Computed values

Calculations on Au substituting for Hg in HgZnSe2 [R3m] (1 in 7) with GGA-PBE (remark: doubtful) yield a net spin moment of the cell of 0.255 μB and a largest spin moment on one atom of 0.051 μB. With LDA, we obtain for the Pb2SSe (11-20) surface [R-3m, rhombohedral] (4.3 Å film) (remark: doubtful: it includes the strain energy of another functional's geometry) a surface energy of 0.35 J/m2. With revPBE, we obtain for the alpha-hafnium (10-10) surface (5.5 Å film) a density of states within about 0.2 eV of the Fermi level of 1.461 states/eV per atom. Calculations on the Ta2NbC3 (10-10) surface [P-3m1, trigonal] (13.7 Å film) with r²SCAN yield a density of states within about 0.2 eV of the Fermi level of 0.259 states/eV per atom. Calculations on eta2-AlCu [C2/m] with r²SCAN (remark: doubtful: it includes the strain energy of another functional's geometry) yield a formation energy of -0.24 eV/atom. In experiments on it, the formation enthalpy is -39.9 kJ/mol (η2). Calculations on the Ruddlesden-Popper barium orthoplumbate (001) surface (19.9 Å film) with GGA-PBEsol yield a mean distance to the nearest neighbour of 2.290 Å, a distance between the film's outermost nuclei of 17.48 Å and a shortest distance between two atoms of 2.120 Å. With LDA, we obtain for the (11-20) surface of dicalcium nitride (Ca2N) [R-3m, rhombohedral] (10.7 Å film) a density of states within about 0.2 eV of the Fermi level of 0.368 states/eV per atom. Calculations on the C38-type manganese aluminum germanide (001) surface (5.8 Å film) with GGA-PBEsol yield a magnetic moment of 0.77 μB/atom. With PBE+D3(BJ), we obtain for a 2D sheet of 1T-tin(IV) selenide (1 layer) a mean distance to the nearest neighbour of 2.726 Å, a height between the outermost atoms of 3.204 Å and a lattice constant a of 3.821 Å. With GGA-PBEsol, we obtain for a neutral Al vacancy in In2AlGaO6 [R3] (40-atom cell) a net spin moment of the cell of 3 μB and a largest spin moment on one atom of 0.283 μB. Calculations on zinc blende cadmium(II) sulfide with GGA-PBE yield a longitudinal speed of sound in a polycrystal of 4.097 km/s, a transverse speed of sound in a polycrystal of 1.945 km/s and an elastic Debye temperature of 219.6 K. In experiments on CdS (P63mc), the transverse speed of sound is 1.79 km/s. In experiments on CdS (wurtzite, P63mc), the longitudinal speed of sound is 4.24 km/s and the Debye temperature is 220 K. Calculations on the (010) surface of Cd2SnO4 [Pbam] (14.9 Å film) with GGA-PBEsol yield an electron affinity of 5.37 eV.